First-principles data

compound & case & functional & remark & ΔG of reaction at 25 °C, 1 bar per gas [eV] & ΔG of reaction at 400 °C, 1 bar per gas [eV] & ΔG of reaction at 900 °C, 1 bar per gas [eV] \\
\hline
amorphous SiOₓ with x = 1.75 (modelled as Si40O70) & reaction Si-O + HCl → Si-Cl + H-O of one molecule with one Si-O bond, at one 1.65 Å bond picked for a low transition state, with the attacked Si bonded to 3 O and 1 Si, and the leaving O to 2 Si at an angle of 146° to the bond & r2SCAN+rVV10 & this method missed its lab check on reaction energies; the glass is a bond-switching model & 0.45 & 1.02 & 1.74 \\
glassy Ga2O3 & reaction Ga-O + H2 → Ga-H + H-O of one molecule with one Ga-O bond, one representative bond, d(Ga–O) = 1.87 Å, forming ∠Ga–O–Ga = 111° and 121°, attacked Ga bound to 4 O, leaving O to 3 Ga & r2SCAN+rVV10 & this method missed its lab check on reaction energies; a learned potential made the glass; other bonds change too; the search is unsure in glasses with a metal; reducing the cations instead may be far more favourable & 1.71 & 2.20 & 2.84 \\